Within rMS-RPBEl, ZrAlGe (space group Cmcm) is found to have a ΔEf of -0.60 eV atom⁻¹.

Within RPA@r²SCAN, KAlSe2 (space group I-42d) is found to have a ΔEf of -1.34 eV atom⁻¹.

Within vdW-DF-cx, HfAu4Cd (space group C2/m) (remark: doubtful: it includes the strain energy of another functional's geometry) is found to have a ΔEf of -0.40 eV atom⁻¹.

BaCuMnTe3 (space group P2_1/m) was studied in r²SCAN (remark: doubtful: it includes the strain energy of another functional's geometry), where its ΔEf equals -0.84 eV atom⁻¹.

USb2O6 (space group P-3m1) was studied in r²SCAN, where its ΔEf equals -2.02 eV atom⁻¹.

La2FeIr4Ge3 (space group P-4m2) was studied in PET-OMat-S (machine-learned potential) (remark: not the ground state), where its ΔEf equals -0.69 eV atom⁻¹.

Within SevenNet-l3i5 (machine-learned potential), ordered MnS0.75Se0.25 (space group P3m1) is found to have a ΔEf of -0.49 eV atom⁻¹.

SrBaZrVO6 (space group F-43m) was studied in vdW-DF-C09 (remark: doubtful: it includes the strain energy of another functional's geometry), where its ΔEf equals -3.38 eV atom⁻¹.

Within LDA, SrRuO3 (SRO) (space group P2_1/m) is found to have a ΔEf of -2.16 eV atom⁻¹.

Co5Pd (space group P-3m1) was studied in BLYP (remark: doubtful: it includes the strain energy of another functional's geometry), where its ΔEf equals 0.14 eV atom⁻¹.

Within TM, FeNi5Al (space group P4/mmm) (remark: not the ground state; doubtful: it includes the strain energy of another functional's geometry) is found to have a ΔEf of 0.03 eV atom⁻¹.

Within SOGGA11, Ti2NbMo5 (space group P4_2/mmc) (remark: doubtful: it includes the strain energy of another functional's geometry) is found to have a ΔEf of -0.09 eV atom⁻¹.

Experimentally, Ni3Al (Pm-3m) has a formation enthalpy of -153 kJ/mol (298 K, Knudsen effusion mass spectrometry). Within GGA-PBEsol, Ni3Al (trinickel aluminide) (space group Cmmm) is found to have a ΔEf of -0.37 eV atom⁻¹.

Within r²SCAN, SnBr2I2 (space group C2/c) (remark: doubtful: it includes the strain energy of another functional's geometry) is found to have a ΔEf of -0.77 eV atom⁻¹.

Pb3Cd2S5 (space group R3m) was studied in HSE (remark: doubtful: it includes the strain energy of another functional's geometry), where its ΔEf equals -0.59 eV atom⁻¹.

ZrCo3Ge2Si2 (space group Pm) was studied in AM05 (remark: doubtful: it includes the strain energy of another functional's geometry), where its ΔEf equals -0.41 eV atom⁻¹.